{"compound": "Cs2NbSCl5", "space_group": "I4mm", "method": "DFT (PBE)", "theoretical density [g cm⁻³]": 3.10, "E_hull (compound itself excluded from the hull) [meV atom⁻¹]": -18, "energy of cohesion [eV/atom]": 3.71}
{"compound": "Eu4 La3 Rh4 Te5", "space_group": "#166", "method": "DFT (PBE)", "largest local moment [Bohr magnetons]": 6.81, "magnetic polarization J [T]": 0.68, "absolute value of the spin polarization at EF [%]": 50, "energy of the lowest non-ferromagnetic order relative to the ferromagnetic state [meV per magnetic atom]": 0.0}
{"compound": "C15 ThOs₂", "system": "(111) slab, another cut", "method": "r2SCAN meta-GGA", "γ_surf [J m-2]": 2.1}
{"compound": "Ag1 Ba1 O3", "space_group": "#221", "method": "r2SCAN meta-GGA", "theoretical density [g cm⁻³]": 6.94, "E_hull (compound itself excluded from the hull) [meV atom⁻¹]": 168, "energy of cohesion [eV/atom]": 3.90, "D(EF) [per eV per atom]": 0.60}
{"compound": "Hf1 O4 Sn1", "space_group": "#88", "method": "HSE06+D3", "ΔEf [eV/atom]": -2.7}
{"compound": "Os2 P2 Sr1", "space_group": "#139", "method": "r2SCAN meta-GGA", "B0 [GPa]": 103}
{"compound": "Hg2 Mn1", "space_group": "#191", "method": "DFT (PBE)", "ΔEf [eV/atom]": 0.4}
{"compound": "Se1 Te1 Ti1", "space_group": "#156", "method": "r2SCAN+D4", "ΔEf [eV/atom]": -1.1}
{"compound": "Hf3 S3 Se2 Te1", "space_group": "#8", "system": "start: r²SCAN", "method": "GW (G0W0@r2SCAN)", "theoretical band gap [eV]": 1.6}
{"compound": "Cl4 Hg3 Zn1", "space_group": "#2", "method": "r2SCAN+D4", "net magnetic moment μ [μB per atom]": 0.0}
{"compound": "B4 Sc1 V1", "space_group": "#191", "method": "r2SCAN meta-GGA", "modulus of elasticity in shear [GPa]": 245.5, "E [GPa]": 549}
{"compound": "ruarsite (RuAsS)", "space_group": "P21/c", "method": "r2SCAN meta-GGA", "theoretical density [g cm⁻³]": 7.02, "E_hull (compound itself excluded from the hull) [meV atom⁻¹]": 11, "energy of cohesion [eV/atom]": 4.63, "expt.": "density 7.08 g/cm³ (ruarsite)"}
{"compound": "Nb2 Rh1", "space_group": "#140", "method": "DFT (PBE)", "volume per atom [Å^3/atom]": 17}
{"compound": "Mg1 Te4 Zn3", "space_group": "#121", "method": "r2SCAN+rVV10", "theoretical density [g cm⁻³]": 5.16, "E_hull (compound itself excluded from the hull) [meV atom⁻¹]": 14, "energy of cohesion [eV/atom]": 2.75}
{"compound": "Cl1 Pa1 Se2", "space_group": "#11", "method": "r2SCAN with spin-orbit coupling", "r²SCAN spin-splitting energy ΔE at the VBM [meV]": 0.000, "r2SCAN Rashba coefficient αR at the valence band maximum [eV Å]": 0.00, "r2SCAN spin splitting at the conduction band minimum [meV]": 0.000, "αR (CBM, r2SCAN) [eV Å]": 0.00, "valence-band-edge valley splitting calculated with r²SCAN [meV]": 0.000}
{"compound": "As2 Ge1 O8 Sr1", "space_group": "#12", "method": "HSE06 hybrid DFT", "ΔEf [eV/atom]": -1.8}
{"compound": "Ba1 O6", "space_group": "#15", "method": "r2SCAN meta-GGA", "largest local moment [Bohr magnetons]": 0.47, "magnetic polarization J [T]": 0.41}
{"compound": "Ag1 La2 Mg1", "space_group": "#225", "method": "r2SCAN meta-GGA", "ΔEf [eV/atom]": -0.1}
{"compound": "CuSi2P3", "space_group": "Imm2", "method": "r2SCAN meta-GGA", "theoretical density [g cm⁻³]": 3.30, "E_hull (compound itself excluded from the hull) [meV atom⁻¹]": 5, "energy of cohesion [eV/atom]": 4.17}
{"compound": "Pd(BF4)F", "space_group": "Cmcm", "method": "the learned potential PET-OMATPES", "MLIP energy of the lowest competing structure found relative to the crystal (both relaxed with the same MLIP) [meV atom⁻¹]": -50}
{"compound": "RbNaIn2Te4", "space_group": "R-3m", "method": "r2SCAN+rVV10", "theoretical density [g cm⁻³]": 5.42, "E_hull (compound itself excluded from the hull) [meV atom⁻¹]": 83, "energy of cohesion [eV/atom]": 2.87}
{"compound": "Au1 F6 Fe1", "space_group": "#148", "method": "r2SCAN linear response, Monte Carlo", "linear-response Curie temperature TC [K]": 608}
{"compound": "C11 I2 La8 N22", "space_group": "#12", "method": "r2SCAN+rVV10", "B0 [GPa]": 48}
{"compound": "In4 Pd5", "space_group": "#83", "method": "r2SCAN meta-GGA", "net magnetic moment μ [μB per atom]": 0.0}